DFT results

With HSE06 on r2SCAN geometries, we obtain for the metal atom (of those within 4 Å) whose 1s level changes most at interstitial H (charge +1) in low-density amorphous structure of InGaZnO<sub>4</sub> at 4.75 grams per cubic centimetre (remark: such values missed their lab check; a learned potential made the glass; some sites include a lasting rearrangement of the glass) a gallium-71 quadrupolar coupling magnitude C_Q averaged across 10 sites where the atom is gallium of 21.2 MHz, an absolute ⁷¹Ga C_Q (lowest of 10 sites where that metal is Ga) of 13.8 MHz, a greatest absolute value of e²qQ/h (C_Q) for ⁷¹Ga among 10 such sites occupied by gallium of 28.5 MHz and a 1σ spread of the ⁷¹Ga NQCC (C_Q, absolute value) across 10 Ga-occupied sites of 4.7 MHz.